Calculated properties

r2SCAN+rVV10 run on tetragonal Hf3Fe2In (P4/mmm), (101) surface, 11.7 Å slab finished: calculated energy gap = 0.00 eV
HSE06 run on monoclinic RbO2F2 (C2/m) finished: calculated energy gap = 0.00 eV
BEEF-vdW run on MnFe2PdNi2 (P4/mmm), (110) surface, 7.4 Å film finished: calculated energy gap = 0.00 eV
HSE06 run on tetragonal RuIrCu (P4/nmm) finished: calculated energy gap = 0.00 eV
HSE06 run on hexagonal MgScPt (P-62m), (10-10) surface, 12.3 Å slab finished: calculated energy gap = 0.00 eV
PBEsol run on monoclinic Ca2SiO4 (C2/c), (001) surface, 8.9 Å slab finished: calculated energy gap = 4.04 eV
r²SCAN run on tetragonal Sc5CN4 (I4/m), (001) surface, 4.5 Å slab finished: calculated energy gap = 0.00 eV
HSE06 run on orthorhombic La4As2TeS (Imma), (110) surface, 12.2 Å slab finished: calculated energy gap = 0.00 eV
HSE06 run on tetragonal Ga2Al3As3Sb2 (I-4m2) finished: calculated energy gap = 1.49 eV
HSE06 run on orthorhombic TaNbNi (Fmmm), (110) surface, 8.4 Å slab finished: calculated energy gap = 0.00 eV
WC run on orthorhombic Y2Sc6Sb3As5 (Imm2) finished: calculated energy gap = 0.00 eV
rVV10 run on tetragonal Ni5GeS2 (I4/mmm), freestanding sheet, 1L finished: calculated energy gap = 0.00 eV